hexagonal Mg2Ga (space group P63/mmc, no. 194), point defect Ca_Mg, substitution level 1/36 / r2SCAN meta-GGA / substitution energy -1.1 eV
CoAg2Cu3 (space group P-3m1), (10-10) surface, 4.6 Å film / HSE06 hybrid DFT / calculated band gap 0.0 eV
hexagonal TlBr2I (space group P63/mmc, no. 194), point defect Te_I, substitution level 1/8 / HSE12s / net spin moment of the cell 1 μB / largest spin moment on one atom 0.632 μB
(010) orthorhombic Au2Sn2Sb surface (space group Cmc21, no. 36), 6.3 Å thick / DFT (PBEsol) / surface energy 0.6 J/m²
(010) orthorhombic InAl2AsSb2 surface (space group Imm2, no. 44), 19.4 Å thick / r2SCAN meta-GGA / surface energy 0.6 J/m²
Cu3SbS4 (space group P-43m), Pt substituting for Cu, 1 in 12 / r2SCAN meta-GGA / density of states within about 0.4 eV of the Fermi level 0.371 states/eV per atom
HfTa3V8 (space group P3m1), neutral V-on-Ta antisite (next to 1 Hf, 3 Ta and 12 V), 36-atom cell, from the pure elements / r²SCAN+SOC (remark: doubtful: it includes the strain energy of another functional's geometry) / formation energy 0.8 eV
tetragonal NiAl8 (space group I4/mmm, no. 139), point defect Sn_Al (next to 11 Al and 1 Ni), substitution level 1/24 / DFT (PBEsol) (remark: doubtful) / substitution energy 0.7 eV
rhombohedral InGa5AlAs7 (space group R3m, no. 160), point defect F_i^{0}, 42-atom host supercell / r2SCAN meta-GGA / largest shift of a host atom 0.442 Å
triclinic Sn8Ge2S9Se (space group P1, no. 1), point defect V_Sn^{0} (site 3 of 8), 40-site supercell, all Δμ = 0 relative to the elemental phases / PET-OMAD-S (machine-learned potential) / formation energy 0.5 eV
orthorhombic Y5Co2Si (space group Fmmm, no. 69), point defect Zn_Co (site 1 of 2), substitution level 1/8 / HSE06 hybrid DFT / density of states within about 0.4 eV of the Fermi level 0.653 states/eV per atom
trigonal CoNiCu2 (space group P3m1, no. 156) / EAM (force field) / bulk modulus 142 GPa
monoclinic YClBr2 (space group C2/m, no. 12), nanosheet, layer count 5 / r²SCAN+D3(BJ) / cleavage energy 0.2 J/m²
rhombohedral Ca2Rh3Al (space group R-3m, no. 166), point defect In_Al, substitution level 1/4 / HSE06 hybrid DFT / substitution energy 0.9 eV
orthorhombic In3GaP3Sb (space group Amm2, no. 38) / PET-OMat-S (machine-learned potential) / formation energy -0.2 eV per atom
wurtzite-stannite Cu2ZnSiSe4, point defect Au_Cu, substitution level 1/8 / r²SCAN+D3(BJ)-ATM / substitution energy 0.9 eV